Computed values

## low-density amorphous form of SiO2, reaction Si-O + H2 → Si-H + H-O of one molecule with one Si-O bond, scission of one 1.64 Å bond chosen for its low-energy product, with 4 O around the attacked silicon and 2 Si subtending 134° at the leaving oxygen
PBE0-D3(BJ) on r²SCAN+rVV10 geometries results
remark: the same calculation in r2SCAN+rVV10 missed its lab check on reaction energies; the glass is a bond-switching model
E(product) − E(empty glass) − E(free molecule): 0.27 eV

## the reaction Zr(CH3)2* + H* → Zr(CH3)* + CH4* on Si-terminated ZrSi2(021) (axes c < a < b)
rev-vdW-DF2 results
remark: this method puts whole depositions too far uphill
energy change of the surface reaction, each species adsorbed on its own: 0.09 eV

## the reaction Al(C2H5)2Cl* → Al(C2H5)Cl* + C2H5* on Al/Cu-terminated η2-CuAl(001) (axes b < c < a)
optB88-vdW//rev-vdW-DF2 results
remark: this method puts whole depositions too far uphill
energy change of the surface reaction, each species adsorbed on its own: -0.26 eV

## reaction Al(CH3)* → Al* + CH3* on Al-terminated Al3Ti(110) precovered with 10.7 C per nm², supercell area of 1.4 nm²
rev-vdW-DF2 results
remark: this method puts whole depositions too far uphill; the surface itself rearranges; the layer rearranges into a lower form than its reference; the layer has a lower arrangement that the search missed; may include a further rebuilding of the surface
energy change of the surface reaction, each species adsorbed on its own: -0.12 eV

## Au(111) with 3.4 F per nm² on its terrace, etch step *AuF + *F → AuF2(g) (the Au is an adatom, and takes F from the terrace), 1.16 nm² cell
r²SCAN+rVV10 results
remark: not checked against measurements; the open-shell product is less sure
overall reaction energy to the desorbed products: 2.06 eV
E_des(product): 2.70 eV

## reaction Al(CH3CH(CH2)CH3)2(dmap)* → Al(CH3CH(CH2)CH3)2* + dmap* on Al/Cu-terminated θ-CuAl2(101), dmap: 1-dimethylamino-2-propoxide
r²SCAN+rVV10//rev-vdW-DF2 results
remark: this method puts whole depositions too far uphill
energy change of the surface reaction, each species adsorbed on its own: 0.12 eV

## MoI4* + SiI3* → MoI3* + SiI4* on Mo5Si3(110) (Si termination)
rev-vdW-DF2 results
remark: this method puts whole depositions too far uphill
energy change of the surface reaction, each species adsorbed on its own: -1.78 eV

## reaction CH3CH2OH* → CH2CH2OH* + H* on Ru(0001) precovered with 2.9 TMM per nm², 1.02 nm² cell, tmm: trimethylenemethane
RPBE//rev-vdW-DF2 results
remark: not checked against measurements
energy change of the surface reaction, each species adsorbed on its own: 1.98 eV

## Si3H8(ads) → SiH3SiH2(ads) + SiH3(ads) on the Si-terminated (111) surface of CoSi2 at a CH2CHCH2 precoverage of 6.3 nm⁻², supercell area of 1.12 nm²
rev-vdW-DF2 results
remark: not checked against measurements; the surface itself rearranges; the layer rearranges into a higher form than its reference, and a lower one may exist; the search may have missed a lower arrangement of the layer
energy change of the surface reaction, each species adsorbed on its own: 1.39 eV

## F-terminated Si(100)-(2×1) (one F per dimer atom), etch step (*Si)2SnF2 → the surface without it + SnF2(g) (SnF2 leaving; once the site has reacted with 1 F2; Sn in place of the reacting Si atom), cell area 1.18 nm²
RPBE//r²SCAN+rVV10 results
remark: r2SCAN+rVV10 missed its lab check on desorption
energy of reaction to form the isolated products: 0.62 eV

## the reaction Ru(Me-amd)2(CO)2* → Ru(Me-amd)(CO)2* + Me-amd* on Al/Ru-terminated RuAl(110), Me-amd: N,N'-dimethylacetamidinate
r²SCAN+rVV10//rev-vdW-DF2 results
remark: this method puts whole depositions too far uphill; the slab's lower magnetic state isn't used
energy change of the surface reaction, each species adsorbed on its own: -0.56 eV

## reaction HCl* → Cl* + H* on Si-terminated PtSi(011) (axes b < a < c) precovered with 6.3 Cl per nm², supercell area of 1.58 nm²
r²SCAN+rVV10//rev-vdW-DF2 results
remark: not checked against measurements; the layer rearranges into a higher form than its reference, and a lower one may exist; the surface itself rearranges
energy change of the surface reaction, each species adsorbed on its own: -0.09 eV

## dissociation of Ir(cyclo[C(CH2)CHCHCHCH])(CHD)* into Ir(CHD)* and cyclo[C(CH2)CHCHCHCH]* on the Ir(100) surface, chd: 1,3-cyclohexadiene
rev-vdW-DF2 results
remark: this method puts whole depositions too far uphill; an adsorbate's ring lies on the surface, and has nearly left its metal
energy change of the surface reaction, each species adsorbed on its own: -0.19 eV

## H-covered Si(001)-2×1, reaction GeH3(g) + H* → GeH4(g) (abstraction by a radical) at a surface Ge atom next to Ge, 2.36 nm² cell
HSE06-D3(BJ)//r²SCAN+rVV10 with a ωB97M-V cluster correction results
remark: not checked against measurements
net energy change from isolated reactants to isolated products: -0.54 eV
energy of reaction with all products still adsorbed, relative to the isolated reactants: -0.82 eV
ΔE_des (gaseous product): 0.28 eV

## MgCl2(10-14) facet, ligand transfer Cl* + Hdmae → dmae* + HCl (dmae = 2-dimethylaminoethoxide), which hands dmae to a top Mg atom (originally bonded to 5 Cl), 1.56 nm² supercell
rev-vdW-DF2//r²SCAN+rVV10 results
remark: not checked against measurements; the product has a lower form
energy of reaction between the separated reactants and the separated products: -0.37 eV
E_des(product): 0.29 eV

## Al(hexafluoroacetylacetonate)(CH3)2* → Al(CH3)2* + hexafluoroacetylacetonate* on Rh(211), hfac: hexafluoroacetylacetonate
RPBE//rev-vdW-DF2 results
remark: this method puts whole depositions too far uphill
energy change of the surface reaction, each species adsorbed on its own: 0.42 eV